formula  symmetry  functional  remark  ΔH_f [eV/atom]
SrRu2Ge2  I4/mmm  r²SCAN-L  doubtful: it includes the strain energy of another functional's geometry  -0.50
Ba2SrZn2Ga2  R-3m  DFT-PBEsol  -  -0.31